Computed values

Q: What does r²SCAN give for Y2NiSi3 in C2221?
A: The shear modulus of elasticity is 76 GPa and the elastic modulus (E) is 187 GPa.

Q: What does rev-vdW-DF2 give for Hg3Ti5Br10 in #11?
A: The heat of formation is -0.99 eV per atom.

Q: What does RPBE give for the Mo4CdSnB4(001) surface in #121 (slab: large)?
A: The H adsorption energy (RPBE) is 0.41 eV.

Q: What does r2SCAN+rVV10 give for SrLa2Ga2ZrN6 in #9?
A: The bulk elastic modulus is 93 GPa.

Task: estimate the RPBE result for the (130) surface of Mn3AlC in Cmcm.
Answer: H adsorption energy (RPBE) -0.46 eV

Task: estimate the r²SCAN result for Zr2O(AsO4)2 in Cmce.
Answer: ε_elec from r2SCAN 3.52

Q: What does r2SCAN+rVV10 give for Li2Mo6Se3S3 in P-3?
A: The heat of formation is -0.74 eV per atom.

Q: What does r²SCAN give for CsAlSnO4 in #4?
A: The heat of formation is -2.30 eV per atom.

Task: estimate the HSE result for MgZnAs2 in #29.
Answer: computed Eg^dir 1.04 eV and computed energy gap including spin-orbit interaction 1.03 eV

Q: What does r²SCAN give for the Be11NiSe12(001) surface in #43?
A: The E_surf is 0.33 J m-2.

Q: What does r²SCAN give for the Mn3Pd6Pb(001) surface in #123 (remark: on the Pd side of (001), with the saddle 0.41 eV below the gas)?
A: The Ea(H2S(g) dissociative adsorption, r2SCAN) is 0.00 eV.

Task: estimate the r2SCAN+U result for Rb4Ni11O24 in #2.
Answer: net magnetic moment μ 0.00 Bohr magnetons per atom

Task: estimate the r²SCAN result for the Sr2ZrTiN4(001) surface in #129.
Answer: ionization potential 2.88 eV

Q: What does r2SCAN+U give for Sc4V2O11 in #2?
A: The computed band gap is 3.21 eV.

Q: What does r2SCAN+rVV10 give for KNaAgSbS4 in #82?
A: The volume per atom is 25.6 Å³ per atom.

Task: estimate the HSE result for Pt2Sc2O7 in #227.
Answer: computed Eg^dir 4.06 eV and computed energy gap including spin-orbit interaction 3.49 eV

Task: estimate the r²SCAN result for Cs2Mg2(SO4)3 in #198.
Answer: computed band gap 6.75 eV

Q: What does r2SCAN+U give for PtTi16V7O40 in #2?
A: The density ρ is 4.70 g/cm3 and the decomposition energy (negative if stable) is 79 meV atom⁻¹.

Task: estimate the r²SCAN result for the AgHgCdTe3(001) surface in #12.
Answer: electron work function 6.19 eV

Task: estimate the band alignment in G0W0 (on r2SCAN's bands) result for the (001) surface of Cs4Na3CaSbTe3 in C2/m.
Answer: E_vac − E_VBM at the G0W0 level 3.12 eV and electron affinity χ of the lowest-energy surface from G_0W_0 0.45 eV

Q: What does r²SCAN give for VAlB4 in #63?
A: The largest atom-resolved magnetic moment is 0.81 Bohr magnetons, the saturation magnetization is 0.00 T, the magnitude of the spin polarisation of the Fermi-level density of states is 0.00 % and the energy gain of the FM state over the most stable alternative spin configuration is -47 meV per magnetic atom.

Task: estimate the HSE result for PbIn16Se7S16 in #5.
Answer: computed band gap 1.94 eV

Task: estimate the r²SCAN result for the VReSi4(001) surface in #65.
Answer: E_surf 2.11 J m-2

Q: What does r2SCAN+rVV10, averaged at 300 K give for Li2SnTeO6 in #34?
A: The average effective mass of holes is 2.79 m₀.